Calculated properties

compound  symmetry  system  functional  calculated minimum direct band gap [eV]
BiLuO4  P2/c  (001) facet, 8.1 Å slab  HISS  3.196
In3P2Sb  Cmc21  (110) facet, 8.4 Å slab  HISS+SOC  2.073
HgPb2F6  Immm  -  PBEsol  2.884
PtSnHfS6  P312  free-standing 2D crystal, 1L  HSE06  2.743
LaSeO3F  P21/m  -  HSE12s  6.083
Zn2CdS3  Cc  (010) facet, 5.9 Å slab  HSE06  3.175
SrHF  P4/nmm  -  HSE06  3.998
RbCdInCl6  P312  (11-20) surface, 10.0 Å film  HSE06  4.656